Simulation summary

Crystal, Symmetry, Method, First-neighbor distance r(Pt–Ge) [Å], First-neighbor distance r(Eu–Ge) [Å], First-neighbor distance r(La–Ge) [Å]
LaEuPt2Ge4, Amm2, DFT (r2SCAN), 2.46, 3.29, 3.30